| Formula | System | Functional | Remark | Leaving-group distance d(Ge–Se_lg) at the attacked Ge [Å] | r(Ge_attacked–O_molecule) [Å] | Distance between the O of the molecule and the transferred H [Å] | Se···H distance (leaving atom to transferred atom) [Å] |
|---|---|---|---|---|---|---|---|
| GeSe2 in non-crystalline form | reaction Ge-Se + H2O → Ge-OH + H-Se of one molecule with one Ge-Se bond, at one 2.34 Å bond picked for a low transition state, with the attacked Ge bonded to 4 Se, and the leaving Se to 2 Ge at an angle of 103° to the bond, in the product | r²SCAN+rVV10 | a learned potential made the glass | 3.41 | 1.77 | 2.44 | 1.47 |